Compound & Space group & Method & Result \\
\hline
TiP2O7 & Pa-3 & r2SCAN & Ti 3d orbital occupancy per atom 1.9; titanium 3d band centre (filled states only, valence band top at zero) -4.01 eV; P 3p orbital occupancy per atom 1.0; phosphorus 3p band centre (filled states only, valence band top at zero) -5.38 eV; O 2p orbital occupancy per atom 5.0; oxygen 2p band centre (filled states only, valence band top at zero) -2.89 eV \\
cubic YScGaAl & F$\bar{4}$3m & r2SCAN & Y 4d orbital occupancy per atom 2.4; normalized first moment of the occupied Y 4d projected density of states about E$_F$ -2.44 eV; Sc 3d orbital occupancy per atom 1.8; normalized first moment of the occupied Sc 3d projected density of states about E$_F$ -1.71 eV; Ga 4s orbital occupancy per atom 1.2; normalized first moment of the occupied Ga 4s projected density of states about E$_F$ -6.70 eV \\
tetragonal CaAu$_2$SnGe & P4/nmm & r2SCAN & Au 5d orbital occupancy per atom 9.6; normalized first moment of the occupied Au 5d projected density of states about E$_F$ -5.14 eV; Sn 5s orbital occupancy per atom 1.6; normalized first moment of the occupied Sn 5s projected density of states about E$_F$ -7.37 eV; Sn 5p orbital occupancy per atom 2.9; normalized first moment of the occupied Sn 5p projected density of states about E$_F$ -3.54 eV \\
monoclinic La$_2$CoSi$_2$ & C2/m & r2SCAN & Si 3p orbital occupancy per atom 3.0; normalized first moment of the occupied Si 3p projected density of states about E$_F$ -2.35 eV \\
orthorhombic YNi$_2$Zn$_{10}$ & Fmmm & r2SCAN & Y 4d orbital occupancy per atom 2.9; normalized first moment of the occupied Y 4d projected density of states about E$_F$ -2.32 eV; Ni 3d orbital occupancy per atom 9.0; normalized first moment of the occupied Ni 3d projected density of states about E$_F$ -1.80 eV; Zn 3d orbital occupancy per atom 10; normalized first moment of the occupied Zn 3d projected density of states about E$_F$ -7.60 eV \\
monoclinic La$_2$CdIrO$_6$ & P2$_1$/c & r2SCAN & Ir 5d orbital occupancy per atom 6.7; iridium 5d band centre (filled states only, valence band top at zero) -3.35 eV; O 2p orbital occupancy per atom 4.9; oxygen 2p band centre (filled states only, valence band top at zero) -3.65 eV \\
(N2H6)Br2·2H2O & P21/c & r²SCAN+rVV10 & Br 4p orbital occupancy per atom 5.7; bromine 4p band centre (filled states only, valence band top at zero) -0.53 eV \\
YAgGe2 & P4/mmm & r2SCAN & Ge 4p orbital occupancy per atom 2.7; normalized first moment of the occupied Ge 4p projected density of states about E$_F$ -2.87 eV \\
KAlGe3O8 & Cm & r2SCAN & K 3p orbital occupancy per atom 6.0; potassium 3p band centre (filled states only, valence band top at zero) -11.60 eV; Al 3p orbital occupancy per atom 0.7; aluminum 3p band centre (filled states only, valence band top at zero) -3.50 eV; Ge 4s orbital occupancy per atom 0.6; germanium 4s band centre (filled states only, valence band top at zero) -7.80 eV \\
tetragonal Sr$_2$PdPt$_3$Si$_4$ & P$\bar{4}$m2 & r2SCAN & Pd 4d orbital occupancy per atom 9.3; normalized first moment of the occupied Pd 4d projected density of states about E$_F$ -3.82 eV; Pt 5d orbital occupancy per atom 9.0; normalized first moment of the occupied Pt 5d projected density of states about E$_F$ -4.17 eV; Si 3p orbital occupancy per atom 3.0; normalized first moment of the occupied Si 3p projected density of states about E$_F$ -3.63 eV \\
orthorhombic Sc$_5$Tl$_6$ & Immm & r2SCAN & Sc 3d orbital occupancy per atom 1.8; normalized first moment of the occupied Sc 3d projected density of states about E$_F$ -1.57 eV; Tl 6s orbital occupancy per atom 1.4; normalized first moment of the occupied Tl 6s projected density of states about E$_F$ -6.96 eV; Tl 6p orbital occupancy per atom 2.2; normalized first moment of the occupied Tl 6p projected density of states about E$_F$ -2.41 eV \\
CaAu2S2 & I41/amd & r2SCAN & Au 5d orbital occupancy per atom 9.6; gold 5d band centre (filled states only, valence band top at zero) -3.37 eV; S 3p orbital occupancy per atom 5.0; sulfur 3p band centre (filled states only, valence band top at zero) -3.36 eV \\
tetragonal InSnMoO$_6$ & P4$_2$nm & r²SCAN+U & In 5s orbital occupancy per atom 0.5; indium 5s band centre (filled states only, valence band top at zero) -5.46 eV; In 5p orbital occupancy per atom 0.7; indium 5p band centre (filled states only, valence band top at zero) -3.97 eV; Sn 5s orbital occupancy per atom 0.6; tin 5s band centre (filled states only, valence band top at zero) -6.91 eV \\
monoclinic Ni$_8$Ga$_2$Si & C2/m & r2SCAN & Ni 3d orbital occupancy per atom 8.9; normalized first moment of the occupied Ni 3d projected density of states about E$_F$ -1.98 eV; Ga 4s orbital occupancy per atom 1.2; normalized first moment of the occupied Ga 4s projected density of states about E$_F$ -7.77 eV; Ga 4p orbital occupancy per atom 2.6; normalized first moment of the occupied Ga 4p projected density of states about E$_F$ -4.45 eV \\
hexagonal HoMg$_2$Cu$_9$ & P6$_3$/mmc & r2SCAN & Ho 5d orbital occupancy per atom 2.5; normalized first moment of the occupied Ho 5d projected density of states about E$_F$ -2.87 eV; Cu 3d orbital occupancy per atom 9.8; normalized first moment of the occupied Cu 3d projected density of states about E$_F$ -3.22 eV \\
C12H15IO6 & P21 & r²SCAN+rVV10 & I 5p orbital occupancy per atom 4.9; iodine 5p band centre (filled states only, valence band top at zero) -1.52 eV \\
rhombohedral Pb$_3$Nb$_4$O$_{13}$ & R3m & r2SCAN & Pb 6s orbital occupancy per atom 1.8; lead 6s band centre (filled states only, valence band top at zero) -5.14 eV; Pb 6p orbital occupancy per atom 0.9; lead 6p band centre (filled states only, valence band top at zero) -2.50 eV; Nb 4d orbital occupancy per atom 2.5; niobium 4d band centre (filled states only, valence band top at zero) -3.74 eV \\
triclinic MgSc$_2$MoO$_6$ & P1 & r²SCAN+U & Sc 3d orbital occupancy per atom 1.2; scandium 3d band centre (filled states only, valence band top at zero) -3.90 eV; Mo 4d orbital occupancy per atom 3.7; molybdenum 4d band centre (filled states only, valence band top at zero) -3.66 eV; O 2p orbital occupancy per atom 5.1; oxygen 2p band centre (filled states only, valence band top at zero) -3.43 eV \\
CaFe2Al2B & P4/mmm & r2SCAN & Fe 3d orbital occupancy per atom 6.9; normalized first moment of the occupied Fe 3d projected density of states about E$_F$ -2.44 eV; Al 3p orbital occupancy per atom 2.5; normalized first moment of the occupied Al 3p projected density of states about E$_F$ -2.72 eV; B 2p orbital occupancy per atom 2.7; normalized first moment of the occupied B 2p projected density of states about E$_F$ -3.31 eV \\
C15H9BrClN2O3Re & P-1 & r²SCAN+rVV10 & N 2p orbital occupancy per atom 3.5; nitrogen 2p band centre (filled states only, valence band top at zero) -5.38 eV; H 1s orbital occupancy per atom 0.7; hydrogen 1s band centre (filled states only, valence band top at zero) -6.24 eV; Re 5d orbital occupancy per atom 5.7; rhenium 5d band centre (filled states only, valence band top at zero) -2.28 eV \\
cubic Ba$_2$ThIrO$_6$ & Fm$\bar{3}$m & r2SCAN & Ir 5d orbital occupancy per atom 6.6; normalized first moment of the occupied Ir 5d projected density of states about E$_F$ -3.41 eV; O 2p orbital occupancy per atom 4.9; normalized first moment of the occupied O 2p projected density of states about E$_F$ -3.78 eV \\
LuTa7O19 & P-6c2 & r2SCAN & Lu 5d orbital occupancy per atom 1.0; lutetium 5d band centre (filled states only, valence band top at zero) -2.76 eV; Lu 4f orbital occupancy per atom 14; lutetium 4f band centre (filled states only, valence band top at zero) -2.62 eV; Ta 5d orbital occupancy per atom 2.3; tantalum 5d band centre (filled states only, valence band top at zero) -3.78 eV \\
orthorhombic Sr$_4$PdCu$_3$ & Pmm2 & r2SCAN & Pd 4d orbital occupancy per atom 9.7; normalized first moment of the occupied Pd 4d projected density of states about E$_F$ -2.81 eV; Cu 3d orbital occupancy per atom 9.9; normalized first moment of the occupied Cu 3d projected density of states about E$_F$ -2.86 eV \\
MgAgAs-type TmAuSn & - & r2SCAN & Sn 5p orbital occupancy per atom 3.1; tin 5p band centre (filled states only, valence band top at zero) -2.87 eV \\